Calculated properties

According to r2SCAN, Ag2CuPO4 [P1] (remark: signs depend on the cell's orientation) has a r32 of -1.81 pm/V, a r21 of 1.53 pm/V, a r33 of 1.27 pm/V, a r12 of -0.96 pm/V, a r63 of 0.68 pm/V and a r13 of 0.64 pm/V.

According to HSE06+SOC, electrons in Sr3Nb2O8 [R-3m] has a 900 K Seebeck coefficient when doped to 1e+18 carriers per cubic centimeter of -536 μV/K, a 900 K Seebeck coefficient when doped to 1e+19 carriers per cubic centimeter of -339 μV/K and a 900 K Seebeck coefficient when doped to 1e+20 carriers per cubic centimeter of -160 μV/K.

According to HSE06, Ni2Sc2O7 [Fd-3m] has an optical permittivity ε_opt of 8.62, a refractive index (RI) of 2.94, a Δn of 0.000, a normal-incidence reflectivity from ε∞ of 0.242 and an electronic polarisability of 18.1 Å³ per formula unit.

According to r2SCAN+SOC, electrons in CaSn2F6 [P-1] has a 300 K Seebeck coefficient when doped to 1e+18 carriers per cubic centimeter of -558 μV/K, a 300 K Seebeck coefficient when doped to 1e+19 carriers per cubic centimeter of -360 μV/K, a 300 K Seebeck coefficient when doped to 1e+20 carriers per cubic centimeter of -170 μV/K and a 300 K Seebeck coefficient when doped to 1e+21 carriers per cubic centimeter of -66 μV/K.